Computed values

Task: estimate the HISS result for ordered Cs2CaMg0.5Zn0.5As2 (space group No. 121).
Answer: vt (polycrystal) 1.782 km/s and Debye temperature (elastic) 183.4 K

Q: What does PBEsol give for barium antimonate (space group No. 55)?
A: The vt (polycrystal) is 3.356 km/s and the Debye temperature (elastic) is 465.0 K.

Q: What does HSE06 give for BaCoPtP2 (space group No. 119)?
A: The vt (polycrystal) is 2.415 km/s and the Debye temperature (elastic) is 293.7 K.

Task: estimate the PBEsol result for Li2AcAlSe3S (space group No. 8).
Answer: vt (polycrystal) 2.306 km/s and Debye temperature (elastic) 271.3 K

In experiments on Nb0.5Mo0.5 (alloy, bcc, Im-3m), the Debye temperature is 380 K (calorimetric).
Task: estimate the r2SCAN result for NbMo (space group No. 65).
Answer: vt (polycrystal) 2.748 km/s and Debye temperature (elastic) 360.4 K

Q: What does r2SCAN give for CrB-type strontium monosilicide?
A: The vt (polycrystal) is 3.132 km/s and the Debye temperature (elastic) is 340.6 K.

Task: estimate the PET-OMAD-S (machine-learned potential) result for ordered ScSi0.25Ge0.75 (space group No. 8).
Answer: vt (polycrystal) 3.658 km/s and Debye temperature (elastic) 457.3 K

Q: What does PBEsol give for MnSiAl (space group No. 131)?
A: The vt (polycrystal) is 4.451 km/s and the Debye temperature (elastic) is 608.5 K.

Q: What does PET-OMat-S (machine-learned potential) give for PdPtNi8 (space group No. 83)?
A: The vt (polycrystal) is 2.687 km/s and the Debye temperature (elastic) is 393.7 K.

Task: estimate the PBEsol result for ordered Mg0.2Zn0.2Cd0.6Te (space group No. 1).
Answer: vt (polycrystal) 1.664 km/s, Debye temperature (elastic) 174.0 K and direction-averaged hole mass mh (harmonic mean) 0.206 mₑ

Q: What does HSE06 give for Y6Ru4AgAu (space group No. 139)?
A: The vt (polycrystal) is 2.350 km/s and the Debye temperature (elastic) is 284.3 K.

Task: estimate the PBEsol result for ordered Cs0.5Na0.5InO (space group No. 8).
Answer: vt (polycrystal) 1.569 km/s and Debye temperature (elastic) 179.3 K

Task: estimate the PBEsol result for V2Mn3Si (space group No. 166).
Answer: vt (polycrystal) 3.899 km/s and Debye temperature (elastic) 572.4 K

Task: estimate the MACE-MPA-0 (machine-learned potential) result for Fe2Mn5CoAl4 (space group No. 107).
Answer: vt (polycrystal) 3.412 km/s and Debye temperature (elastic) 490.8 K

Q: What does MACE-MPA-0 (machine-learned potential) give for Cr2Ni3Pt3 (space group No. 69)?
A: The vt (polycrystal) is 2.789 km/s and the Debye temperature (elastic) is 389.5 K.

Q: What does PBEsol give for Ag3Al2GaO6 (space group No. 12)?
A: The vt (polycrystal) is 2.975 km/s and the Debye temperature (elastic) is 443.6 K.